First-principles data

Within r2SCAN+rVV10, Ge DB with Ge_2O backbonding near the Al2O3/Ge(001) interface (0.3 Å into the Ge from interface 2, the lower (001) face of Ge against Al2O3, total charge 0, reaction: Ge-H + HF → Ge-F + H2) (remark: one path at one site in one model; the reactants have a lower arrangement; the products have a lower arrangement; not checked against measurements) is found to have a ΔE = E_final − E_initial of 0.66 eV. an O vacancy near the interface of amorphous SiO2 on amorphous InGaZnO4 (0.8 Å into the amorphous InGaZnO4 from interface 1, total charge +2, reaction: among the atoms of H in the O vacancy + H on a nearby anion, a step that breaks Zn-O, Zn-O, O-H and Si-H and forms Ga-O, Zn-O, Zn-O, O-H and Si-H) was studied in HSE06 hybrid DFT (remark: one path at one site in one model; may include a change elsewhere in the stack; only one step of a longer route, starting from an intermediate; the reactants have a lower arrangement; not checked against measurements), where its ΔE = E_final − E_initial equals 0.10 eV. Within RPBE, a regular Si-O bond near the interface of amorphous SiO2 on β-Ga2O3(-201) (1.7 Å into the amorphous SiO2 from interface 1, total charge 0, reaction: Si-O + HF → Si-F + H-O) (remark: one path at one site in one model; the bonds that change differ from those named; an end point may not be fully relaxed; the reactants have a lower arrangement; not checked against measurements) is found to have a ΔE = E_final − E_initial of -0.79 eV. Within HISS, a Ga dangling bond (backed by three N) near the interface of SiO2 on the polar faces of Al0.25Ga0.75N (0.6 Å into the Al0.25Ga0.75N from interface 1, the metal face, (0001), of Al0.25Ga0.75N against SiO2, total charge 0, reaction: among the atoms of Ga-H + H2O, a step that breaks Ga-H and O-H and forms Ga-O and H-H) (remark: one path at one site in one model; not checked against measurements) is found to have a ΔE = E_final − E_initial of 1.22 eV. an As_2O≡Ga• centre near the interface of Al2O3 on cation-terminated In0.5Ga0.5As(001) (0.5 Å into the In0.5Ga0.5As from interface 1, the upper cation-terminated (001) face of In0.5Ga0.5As against Al2O3, total charge 0, reaction: among the atoms of Ga• + HCl, a step that breaks As-In, In-O, O-Al and Cl-H and forms In-O, In-Cl, Ga-H and Al-O) was studied in HSE06 hybrid DFT (remark: one path at one site in one model; the reactants have a lower arrangement; not checked against measurements), where its ΔE = E_final − E_initial equals -0.52 eV. Within HSE06 hybrid DFT, a Ga dangling bond back-bonded to three N atoms near the interface of SiO2 on the polar faces of GaN (0.7 Å into the GaN from interface 1, the Ga face, (0001), of GaN against SiO2, total charge 0, reaction: among the atoms of Ga-H + HCl, a step that breaks Ga-H and O-H and forms Ga-Cl and H-H) (remark: one path at one site in one model; not checked against measurements) is found to have a ΔE = E_final − E_initial of -0.09 eV. Within r2SCAN+rVV10, Si DB with Si_2O backbonding near the HfO2/Si(001) interface (0.6 Å into the Si from interface 2, the lower (001) face of Si against HfO2, total charge 0, reaction: Si• + H2O → Si-OH + H) (remark: one path at one site in one model; the released atom ends up bonded, not free; the start was held apart, and is no minimum; the path dips below its start; not checked against measurements) is found to have a ΔE = E_final − E_initial of -0.58 eV. Within r2SCAN+rVV10, V_O near the interface of orthorhombic Hf0.5Zr0.5O2 with its (100) face on amorphous Al2O3 (5.9 Å into the orthorhombic Hf0.5Zr0.5O2 from interface 1, total charge 0, reaction: among the atoms of the O vacancy + H2, a step that breaks Zr-H and Hf-H and forms Hf-H) (remark: one path at one site in one model; the start was held apart, and is no minimum; not checked against measurements) is found to have a ΔE = E_final − E_initial of -0.84 eV. Within r2SCAN meta-GGA, a Si₂O≡Si• centre near the interface of SiO2 on Si0.75Ge0.25(001) pseudomorphically strained to Si (0.7 Å into the Si0.75Ge0.25 from interface 2, total charge 0, reaction: Si-F → bare Si + F in a nearby bond) (remark: one path at one site in one model; not checked against measurements) is found to have a ΔE = E_final − E_initial of 2.08 eV. a Ge dangling bond (backed by three Ge) near the interface of HfO2 on Ge(001) (0.7 Å into the Ge from interface 2, the lower (001) face of Ge against HfO2, total charge 0, reaction: Ge-H + HF → Ge-F + H2) was studied in r2SCAN meta-GGA (remark: one path at one site in one model; an end point may not be fully relaxed; the path dips below its start; not checked against measurements), where its ΔE = E_final − E_initial equals 0.24 eV. Within RPBE, O vacancy near the amorphous HfO2/amorphous SiO2 interface (model 2) (1.2 Å into the amorphous SiO2 from interface 1, total charge 0, reaction: Si-Si + HF → Si-F + H-Si) (remark: one path at one site in one model; an end point may not be fully relaxed; may include a change elsewhere in the stack; the reactants have a lower arrangement; the products have a lower arrangement; not checked against measurements) is found to have a ΔE = E_final − E_initial of 0.09 eV. an O vacancy near the interface of nitrided SiO2 on the polar faces of 4H-SiC (0.6 Å into the amorphous SiO2 from interface 2, the C face, (000-1), of 4H-SiC against nitrided SiO2, total charge +1, reaction: among the atoms of Si-H-C, a step that breaks C-H and forms C-Si and O-H) was studied in HISS (remark: one path at one site in one model; the products have a lower arrangement; not checked against measurements), where its ΔE = E_final − E_initial equals -0.46 eV. an As(Ga)3 dangling-bond defect near the GaAs(110)/HfO2 interface (1.2 Å into the GaAs from interface 2, the lower (110) face of GaAs against HfO2, total charge 0, reaction: As• + H2O → As-OH + H) was studied in LC-ωPBE (remark: one path at one site in one model; the released atom ends up bonded, not free; an end point may not be fully relaxed; the end is hardly a minimum; the path dips below its start; not checked against measurements), where its ΔE = E_final − E_initial equals 2.36 eV. Within HSE06 hybrid DFT, an unsaturated bond on a Si atom bonded to three other Si atoms, close to the interface of SiO2 on Si(001), model 3 (0.8 Å into the Si from interface 2, total charge 0, reaction: Si• + H2O → Si-OH + H) (remark: one path at one site in one model; the bonds that change differ from those named; the released atom ends up bonded, not free; the reactants have a lower arrangement; the products have a lower arrangement; not checked against measurements) is found to have a ΔE = E_final − E_initial of 0.06 eV. Within RPBE, an intact Hf–O bond near the interface of non-crystalline HfO2 on a monolayer of MoS2 (2.1 Å into the amorphous HfO2 from interface 1, total charge 0, reaction: Hf-O + HF → Hf-F + H-O) (remark: one path at one site in one model; the start was held apart, and is no minimum; not checked against measurements) is found to have a ΔE = E_final − E_initial of -1.34 eV. Within HSE06 hybrid DFT, non-defect Zr-O bond near the interface of a-Al2O3 covered by a-ZrO2 (1.3 Å into the amorphous ZrO2 from interface 1, total charge 0, reaction: Zr-O + H2 → Zr-H + H-O) (remark: one path at one site in one model; an end point may not be fully relaxed; the path dips below its end; not checked against measurements) is found to have a ΔE = E_final − E_initial of -0.47 eV. Within HSE06+D3(BJ), an O dangling bond (backed by three Hf) near the interface of amorphous HfO2 on monolayer WS2 (1.8 Å into the amorphous HfO2 from interface 1, total charge 0, reaction: O-H + H′2 → O-H′ + HH′) (remark: one path at one site in one model; an end point may not be fully relaxed; the path dips below its start; not checked against measurements) is found to have a ΔE = E_final − E_initial of 0.00 eV. a regular Si-N bond near the interface of Si3N4 on the polar faces of Al0.25Ga0.75N (1.1 Å into the amorphous Si3N4 from interface 2, the N face, (000-1), of Al0.25Ga0.75N against Si3N4, total charge 0, reaction: Si-N + H2O → Si-OH + H-N) was studied in HSE06 hybrid DFT (remark: one path at one site in one model; the bonds that change differ from those named; an end point may not be fully relaxed; may include a change elsewhere in the stack; the path dips below its end; not checked against measurements), where its ΔE = E_final − E_initial equals -0.20 eV. Within HSE06 hybrid DFT, an intact Ge-O bond near the GeO2/Ge interface on the (001) face (1.4 Å into the amorphous GeO2 from interface 1, total charge 0, reaction: among the atoms of Ge-O + H2O, a step that breaks Ge-O and O-H and forms Ge-O and O-H) (remark: one path at one site in one model; not checked against measurements) is found to have a ΔE = E_final − E_initial of 0.30 eV.